Calculated properties

When interstitial Ni in wurtzite GaN (space group P63mc) (charge +2, spin 1, about C3v symmetry, nucleus: Ga with 4 N at 1.93 to 2.01 Å, 3.93 Å from the atom with the most spin, mean of 3 alike) is calculated with r2SCAN on HSE06 geometries (remark: the isotropic part lacks core polarization; in a test radical the isotropic part was over 25% off the all-electron value), the isotropic ⁶⁹Ga hyperfine coupling a is 7.47 MHz and the axial ⁶⁹Ga hyperfine coupling b (A∥ = a + 2b) is 1.78 MHz.
When Sb on the Ga site (Sb_Ga) in IGZO (InGaZnO4) (space group P2/m, No. 10) (Ga and Zn ordered in rows, charge +1, spin 1/2, about Cs symmetry, nucleus: Ga with 5 O at 1.85 to 2.24 Å, 3.43 Å from the atom with the most spin, mean of 2 alike) is calculated with DD-PBE0 on HSE06 geometries (remark: this charge is never the stable one; the isotropic part lacks core polarization), the isotropic ⁶⁹Ga hyperfine coupling a is 137 MHz and the axial ⁶⁹Ga hyperfine coupling b (A∥ = a + 2b) is 5.75 MHz.
We ran DD-PBE0 on HSE06 geometries on Na on the Ga site (Na_Ga) in β-gallium oxide (space group C2/m, No. 12) (charge -1, spin 1/2, on the Ga site with 6 O at a mean 2.00 Å, about C1 symmetry, nucleus: Ga with 6 O at 1.94 to 2.05 Å, 2.05 Å from the atom with the most spin) (remark: the isotropic part lacks core polarization) and found that its isotropic ⁶⁹Ga hyperfine coupling a is -42.5 MHz and its axial ⁶⁹Ga hyperfine coupling b (A∥ = a + 2b) is -0.28 MHz.